Simulation summary

Calculations on Ag<sub>2</sub>HfSeO<sub>6</sub> (R3, rhombohedral) with HSE06 yield a photon energy at which the absorption coefficient reaches 10 μm⁻¹ of 4.030 eV, a reflectivity R(λ = 589 nm) of 11.36 %, a n(589 nm) of 2.017, an Im(ñ) at 589 nm of 0.009, a n(193 nm) of 2.124 and an Im(ñ) at 193 nm of 0.438.
Calculations on PtTl2F6 (P-3m1) (+1.5% uniaxial strain along [1-100]) with HSE06 yield a photon energy at which the absorption coefficient reaches 10 μm⁻¹ of 4.074 eV, a reflectivity R(λ = 589 nm) of 9.613 %, a n(589 nm) of 1.899, an Im(ñ) at 589 nm of 0.000, a n(193 nm) of 2.220 and an Im(ñ) at 193 nm of 0.061.
Calculations on KCO<sub>2</sub>H (Cmcm, orthorhombic) (under biaxial strain of +1% in the (100) plane) with HSE06 yield a photon energy at which the absorption coefficient reaches 10 μm⁻¹ of 7.290 eV, a reflectivity R(λ = 589 nm) of 3.690 %, a n(589 nm) of 1.476, an Im(ñ) at 589 nm of 0.000, a n(193 nm) of 1.667 and an Im(ñ) at 193 nm of 0.003.
With PBEsol, we obtain for yavapaiite-type SrGeP<sub>2</sub>O<sub>8</sub> (C2/m, monoclinic) (under biaxial strain of +2.4% in the (001) plane) a photon energy at which the absorption coefficient reaches 10 μm⁻¹ of 5.085 eV, a reflectivity R(λ = 589 nm) of 8.068 %, a n(589 nm) of 1.794, an Im(ñ) at 589 nm of 0.000, a n(193 nm) of 1.840 and an Im(ñ) at 193 nm of 0.279.
Calculations on wolframite InTaO4 (P2/c) (+2% biaxial strain in the (010) plane, other dimensions held) with r2SCAN yield a photon energy at which the absorption coefficient reaches 10 μm⁻¹ of 4.438 eV, a reflectivity R(λ = 589 nm) of 14.22 %, a n(589 nm) of 2.211, an Im(ñ) at 589 nm of 0.000, a n(193 nm) of 2.073 and an Im(ñ) at 193 nm of 1.470.
With DD-RSH-CAM, we obtain for vanadium oxyphosphate (VPO<sub>5</sub>) (P4/nmm, tetragonal) a photon energy at which the absorption coefficient reaches 10 μm⁻¹ of 5.257 eV, a reflectivity R(λ = 589 nm) of 9.986 %, a n(589 nm) of 1.924, an Im(ñ) at 589 nm of 0.000, a n(193 nm) of 1.866 and an Im(ñ) at 193 nm of 0.578.
Calculations on Cs<sub>2</sub>CdPH (P2<sub>1</sub>/m, monoclinic) with HSE06 yield a photon energy at which the absorption coefficient reaches 10 μm⁻¹ of 2.527 eV, a reflectivity R(λ = 589 nm) of 20.07 %, a n(589 nm) of 2.623, an Im(ñ) at 589 nm of 0.000, a n(193 nm) of 1.708 and an Im(ñ) at 193 nm of 1.054.
With PBEsol, we obtain for MgCd<sub>2</sub>Zn<sub>2</sub>O<sub>5</sub> (I-4m2, tetragonal) (under biaxial strain of +0.8% in the (001) plane) a photon energy at which the absorption coefficient reaches 10 μm⁻¹ of 2.124 eV, a reflectivity R(λ = 589 nm) of 14.44 %, a n(589 nm) of 2.094, an Im(ñ) at 589 nm of 0.466, a n(193 nm) of 1.998 and an Im(ñ) at 193 nm of 0.633.
Calculations on Ag3P11 (Cm) with HSE06 yield a photon energy at which the absorption coefficient reaches 10 μm⁻¹ of 2.393 eV, a reflectivity R(λ = 589 nm) of 34.23 %, a n(589 nm) of 3.815, an Im(ñ) at 589 nm of 0.137, a n(193 nm) of 1.937 and an Im(ñ) at 193 nm of 2.294.
With r2SCAN, we obtain for Mg<sub>7</sub>MnO<sub>8</sub> (P4/mmm, tetragonal) a photon energy at which the absorption coefficient reaches 10 μm⁻¹ of 5.707 eV, a reflectivity R(λ = 589 nm) of 7.871 %, a n(589 nm) of 1.780, an Im(ñ) at 589 nm of 0.000, a n(193 nm) of 2.068 and an Im(ñ) at 193 nm of 0.294.
With PBEsol, we obtain for Sc<sub>2</sub>VAsO<sub>8</sub> (Amm2, orthorhombic) (under biaxial strain of +2.25% in the (001) plane) a photon energy at which the absorption coefficient reaches 10 μm⁻¹ of 3.686 eV, a reflectivity R(λ = 589 nm) of 14.94 %, a n(589 nm) of 2.260, an Im(ñ) at 589 nm of 0.000, a n(193 nm) of 2.066 and an Im(ñ) at 193 nm of 1.252.
Calculations on CsMg<sub>4</sub>N<sub>2</sub>As (P4/mmm, tetragonal) with HSE06 yield a photon energy at which the absorption coefficient reaches 10 μm⁻¹ of 3.072 eV, a reflectivity R(λ = 589 nm) of 18.65 %, a n(589 nm) of 2.509, an Im(ñ) at 589 nm of 0.156, a n(193 nm) of 1.789 and an Im(ñ) at 193 nm of 1.657.
With HSE06, we obtain for CaTeF<sub>6</sub> (C2/m, monoclinic) a photon energy at which the absorption coefficient reaches 10 μm⁻¹ of 5.841 eV, a reflectivity R(λ = 589 nm) of 4.395 %, a n(589 nm) of 1.530, an Im(ñ) at 589 nm of 0.000, a n(193 nm) of 2.050 and an Im(ñ) at 193 nm of 1.780.
With HSE06, we obtain for NaCdF3 (Pm-3m) a photon energy at which the absorption coefficient reaches 10 μm⁻¹ of 6.663 eV, a reflectivity R(λ = 589 nm) of 2.232 %, a n(589 nm) of 1.351, an Im(ñ) at 589 nm of 0.000, a n(193 nm) of 1.608 and an Im(ñ) at 193 nm of 0.022.
Calculations on YSeH (P-6m2) with GW (G0W0@r²SCAN) yield a photon energy at which the absorption coefficient reaches 10 μm⁻¹ of 4.072 eV, a reflectivity R(λ = 589 nm) of 22.22 %, a n(589 nm) of 2.784, an Im(ñ) at 589 nm of 0.000, a n(193 nm) of 2.785 and an Im(ñ) at 193 nm of 2.378.
With HSE06, we obtain for BaZrTiO<sub>5</sub> (C2/c, monoclinic) (fixed BaZrGeO<sub>5</sub> cell) a photon energy at which the absorption coefficient reaches 10 μm⁻¹ of 5.845 eV, a reflectivity R(λ = 589 nm) of 10.81 %, a n(589 nm) of 1.980, an Im(ñ) at 589 nm of 0.000, a n(193 nm) of 2.763 and an Im(ñ) at 193 nm of 0.746.